{"formula": "GeN", "sg": "Cmc21", "xc": "r2SCAN meta-GGA", "net magnetic moment μ [μ_B/atom]": 0.00}
{"formula": "Hf3S4", "sg": "Pnnm, orthorhombic", "xc": "r2SCAN meta-GGA", "net magnetic moment μ [μ_B/atom]": 0.00}
{"formula": "HfLuN2", "sg": "I4_1/amd, tetragonal", "xc": "r2SCAN meta-GGA", "net magnetic moment μ [μ_B/atom]": 0.00}
{"formula": "Al3AsS6", "sg": "P6_3, hexagonal", "xc": "r2SCAN meta-GGA", "net magnetic moment μ [μ_B/atom]": 0.00}
{"formula": "AlScMg4Ag2S8", "sg": "Cmmm, orthorhombic", "xc": "r2SCAN meta-GGA", "net magnetic moment μ [μ_B/atom]": 0.00}
{"formula": "MoWHgSe4", "sg": "P2_1/m, monoclinic", "xc": "r2SCAN+rVV10", "net magnetic moment μ [μ_B/atom]": 0.00}
{"formula": "wurtz-kesterite SnCdAg2S4", "xc": "r2SCAN meta-GGA", "net magnetic moment μ [μ_B/atom]": 0.00}
{"formula": "Pd20Pm3P7", "sg": "Fm-3m, cubic", "xc": "r2SCAN meta-GGA", "remark": "4f moments left out", "net magnetic moment μ [μ_B/atom]": 0.00}
{"formula": "NbTiCuO5", "sg": "P2_1, monoclinic", "xc": "HSE06 hybrid DFT", "net magnetic moment μ [μ_B/atom]": 0.00}
{"formula": "LiHfO5As", "sg": "Pnma, orthorhombic", "xc": "r2SCANh", "net magnetic moment μ [μ_B/atom]": 0.00}
{"formula": "RuVTi3", "sg": "R3m, rhombohedral", "xc": "r2SCAN meta-GGA", "net magnetic moment μ [μ_B/atom]": 0.00}
{"formula": "Al3CuCo", "sg": "Cmcm, orthorhombic", "xc": "r2SCAN meta-GGA", "net magnetic moment μ [μ_B/atom]": 0.00}
{"formula": "CrZn3N4", "sg": "Pmn2_1, orthorhombic", "xc": "r2SCAN meta-GGA", "net magnetic moment μ [μ_B/atom]": 0.00}
{"formula": "Ba2Na5Te2", "sg": "P4/nmm, tetragonal", "xc": "r2SCAN meta-GGA", "net magnetic moment μ [μ_B/atom]": 0.00}
{"formula": "Co9Fe3Si4", "sg": "P6_3/mmc, hexagonal", "xc": "r2SCAN meta-GGA", "net magnetic moment μ [μ_B/atom]": 0.94}
{"formula": "PbHg", "sg": "P6_3/mmc, hexagonal", "xc": "r2SCAN meta-GGA", "net magnetic moment μ [μ_B/atom]": 0.00}
{"formula": "Lu2Pt2O7", "sg": "Fd-3m", "xc": "HSE06 hybrid DFT", "net magnetic moment μ [μ_B/atom]": 0.00}
{"formula": "AuGdO3", "sg": "Pbcm, orthorhombic", "xc": "r2SCAN meta-GGA", "net magnetic moment μ [μ_B/atom]": 0.00}
{"formula": "Al4La3O7", "sg": "C2/m, monoclinic", "xc": "r2SCAN meta-GGA", "net magnetic moment μ [μ_B/atom]": 0.07}
{"formula": "Al9Rh3La2", "sg": "Cmcm, orthorhombic", "xc": "r2SCAN meta-GGA", "net magnetic moment μ [μ_B/atom]": 0.00}
{"formula": "Sn2CdBeP4", "sg": "I-4, tetragonal", "xc": "r2SCAN meta-GGA", "net magnetic moment μ [μ_B/atom]": 0.00}
{"formula": "Pd3SnO8", "sg": "P2", "xc": "r2SCAN meta-GGA", "net magnetic moment μ [μ_B/atom]": 0.00}
{"formula": "germanium oxide", "sg": "P2/m, monoclinic", "xc": "HSE06 hybrid DFT", "net magnetic moment μ [μ_B/atom]": 0.00}
{"formula": "Pb2InPaS6", "sg": "P21/c", "xc": "DFT (PBEsol)", "net magnetic moment μ [μ_B/atom]": 0.00}